Calculated properties

At the PBE0 level, YLiCs$_2$I$_6$ in Fm-3m shows a calculated largest E$_g$ near the Fermi energy of 4.955 eV and a calculated E$_{gap}$ (HOMO-LUMO) of 4.955 eV.
At the DD-r2SCANH level, a neutral sulfur vacancy (next to 2 Bi and 1 La) in BiLaRb$_2$S$_4$ in P2/m (supercell size: 32 atoms) shows a calculated largest E$_g$ near the Fermi energy of 2.054 eV and a calculated E$_{gap}$ (HOMO-LUMO) of 2.054 eV.
Experimentally, InP (F-43m) has a band gap of 1.34 eV (zincblende, 300 K). According to B1WC, cubic indium phosphide in F-43m has a calculated largest E$_g$ near the Fermi energy of 1.325 eV and a calculated E$_{gap}$ (HOMO-LUMO) of 1.325 eV.
According to HSE06, Hg$_3$S$_2$Se in Cm has a calculated largest E$_g$ near the Fermi energy of 0.239 eV and a calculated E$_{gap}$ (HOMO-LUMO) of 0.239 eV.
When undoped PbSnS3 (orthorhombic, Pnma) is measured, the band gap is 1.05 eV. According to r2SCAN+rVV10, Bi substituting for Sn in PbSnS3 in Pnma (1 in 8) (remark: doubtful) has a calculated largest E$_g$ near the Fermi energy of 0.875 eV.
At the vdW-DF-cx level, antifluorite dimagnesium carbide shows a calculated largest E$_g$ near the Fermi energy of 0.714 eV and a calculated E$_{gap}$ (HOMO-LUMO) of 0.714 eV.
As measured, MgTiO3 (R-3) has a band gap of 3.7 eV (geikielite). According to r2SCANh, geikielite (magnesium titanate) has a calculated largest E$_g$ near the Fermi energy of 5.037 eV and a calculated E$_{gap}$ (HOMO-LUMO) of 5.037 eV.
At the HSE06 level, a substitutional mercury impurity at the cadmium site in Zn$_4$CdMgS$_6$ in R3 (substituted fraction x = 1/4) shows a calculated largest E$_g$ near the Fermi energy of 3.118 eV and a calculated E$_{gap}$ (HOMO-LUMO) of 3.118 eV.
According to DD-RSH-CAM, a substitutional silver impurity at the potassium site in CuKS in P6$_3$/mmc (substituted fraction x = 1/8) has a calculated largest E$_g$ near the Fermi energy of 1.726 eV and a calculated E$_{gap}$ (HOMO-LUMO) of 1.726 eV.
According to PBE0, a substitutional bismuth impurity at the silicon site in wurtz-kesterite FeAg$_2$SiS$_4$ (substituted fraction x = 1/4) has a calculated largest E$_g$ near the Fermi energy of 1.844 eV, a calculated E$_{gap}$ (HOMO-LUMO) of 1.844 eV, a total spin magnetic moment of the cell of 17 Bohr magnetons and a largest on-site spin moment of 3.711 Bohr magnetons.
In the lab, undoped Cu2ZnSiSe4 (wurtz-stannite, Pmn21) shows a band gap of 2.2 eV (indirect, E parallel to c, extrapolated to 0 K). According to DD-PBE0, Ni substituting for Cu in Cu2ZnSiSe4 in Pmn21 (1 in 8) has a calculated largest E$_g$ near the Fermi energy of 1.318 eV, a calculated E$_{gap}$ (HOMO-LUMO) of 1.318 eV, a total spin magnetic moment of the cell of 1 Bohr magnetons and a largest on-site spin moment of 0.902 Bohr magnetons.
According to SOGGA11-X, ordered Cd$_{0.75}$Hg$_{0.25}$Se$_{0.25}$Te$_{0.75}$ in P1 has a calculated largest E$_g$ near the Fermi energy of 2.502 eV and a calculated E$_{gap}$ (HOMO-LUMO) of 2.502 eV.